Task: estimate the optPBE-vdW result for a neutral Si monovacancy in Ir₂Mg₂Si (P4/mbm) (40-atom supercell, elemental reference states) (remark: doubtful: it includes the strain energy of another functional's geometry).
Answer: formation energy 1.78 eV

Task: estimate the r²SCAN result for Ta3VW2 (P4/mmm).
Answer: lattice constant a 3.218 Å, lattice constant c 9.575 Å, density 16.10 g/cm³, mean distance to the nearest neighbour 2.773 Å and shortest distance between two atoms 2.762 Å

Q: What does r²SCAN give for CrNbPt₁₄ (P1̄) (remark: doubtful)?
A: The energy of mixing from NbPt7 and CrPt7 in the C2/m structure is -0.808 meV/atom.

Q: What does TM give for the (110) surface of Mg3Au2In (Pmc21) (11.9 Å film) (remark: doubtful: it includes the strain energy of another functional's geometry)?
A: The surface energy is 1.24 J/m².

Task: estimate the r²SCAN result for TiWN2 (P3m1).
Answer: density of states within about 0.4 eV of the Fermi level 0.564 states/eV per atom

Task: estimate the GGA-PBEsol result for neutral Pt on the Si site (5-fold site) in Pt₄Si₃Sr₂ (C2) (36-atom supercell, elemental reference states).
Answer: formation energy 0.82 eV

Q: What does GGA-PBEsol give for the (101̄0) surface plane of CuInY (P6̄2m) (d_slab = 12.9 Å)?
A: The work function is 3.38 eV.

Task: estimate the r2SCAN+D3(BJ)-ATM result for a neutral Pd vacancy (12-fold site) in HfPd5Zn (P4/mmm) (28-atom cell).
Answer: density of states within about 0.4 eV of the Fermi level 0.398 states/eV per atom

Q: What does HSE give for the (100) surface plane of AlCaCu (I4/mmm) (d_slab = 4.3 Å) (remark: doubtful)?
A: The calculated band gap is 0.25 eV.

Task: estimate the r2SCAN+D4 result for a Cu atom occupying a Cd lattice site (site 6 of 7) in Cd₇S₂Te₅ (R3m) (substitution level 1/21) (remark: doubtful: the moment doesn't fit the electron count, so bands are partly filled on this k-mesh).
Answer: net spin moment of the cell 0.518 μB and largest spin moment on one atom 0.114 μB

Q: What does r²SCAN give for the (101̄1) surface plane of Sb₆Ti₆Zr (P6/mmm) (d_slab = 4.3 Å)?
A: The work function is 4.42 eV.

Task: estimate the HSE result for neutral B in an interstitial position in HfMoN₂ (P6̄m2) (32-atom supercell, elemental reference states) (remark: doubtful: it includes the strain energy of another functional's geometry).
Answer: formation energy 0.86 eV